DFT results

Ga4Zn5Mg2 (Immm) / r²SCAN / mean net atomic charge of Mg from Bader analysis 1.49 e / mean net atomic charge of Zn from Bader analysis -0.40 e / mean net atomic charge of Ga from Bader analysis -0.25 e
ZnMnHfS4 (Imma) / HSE06 / theoretical minimum vertical gap between the valence and conduction bands 0.60 eV
Sc2H2Br3Cl (P3m1) / r2SCAN+rVV10 / energy separation between the two highest valence bands 0.37 eV
Ce3(BO3)S3 (P-1) / r²SCAN / saturation magnetisation μ_0M_s 0.19 T
Sc2HfGaC (P4/mmm) / r²SCAN / N(EF) with SOC 0.36 per eV per atom
In3PdSr (I4mm) / r²SCAN / reflectivity (450 nm) 49 % / reflectivity (550 nm) 58 % / reflectivity (633 nm) 71 % / reflectivity (650 nm) 72 %
OsDyB2 (Pnma) / r²SCAN / ΔHf -0.65 eV/atom
Na3Ca3AlP4 (P63mc) / r2SCAN shifted to the HSE06 gap / theoretical E_onset − Eg 0.33 eV / E_onset (direct absorption, α = 10/μm) 3.06 eV / α at 589 nm (direct transitions only) 0.65 per μm / ideal solar conversion efficiency of a 0.5 micron thick PV cell without phonon-assisted absorption 15.9 %
Y3LaAs4 (Cmmm) / r2SCAN+rVV10 / shear modulus of elasticity 53.8 GPa / Young's modulus 132 GPa / Poisson's ratio σ 0.23 / volumetric mass density 5.70 g cm⁻³ / bulk modulus (K) 80.0 GPa / universal elastic anisotropy index 0.59
Ca2Cs3Br7 (I4/mmm) / r2SCAN+rVV10 shifted to the HSE06 gap / E_onset (direct absorption, α = 1/μm) 5.84 eV / theoretical E_onset − Eg 0.21 eV / E_onset (direct absorption, α = 10/μm) 6.33 eV / α at 589 nm (direct transitions only) 0.00 per μm / ideal solar conversion efficiency of a 0.5 micron thick PV cell without phonon-assisted absorption 0.0 %
Au6CaSr2 (P6/mmm) / r²SCAN / ωp 5.10 eV / rms electron group velocity at EF 8.98 ×10⁵ m/s / product of resistivity and mean free path 17.8 ×10⁻¹⁶ Ω m² / ħω_p,min 4.04 eV / highest plasma frequency ωp in any direction 5.56 eV / product of resistivity and electron mean free path along the most favourable axis 15.3 ×10⁻¹⁶ Ω m²
Zn15Ru2La2 (R-3m) / r²SCAN / Ru quadrupolar coupling constant CQ (absolute value) 48.7 MHz / highest ν_NQR(Ru) 14.6 MHz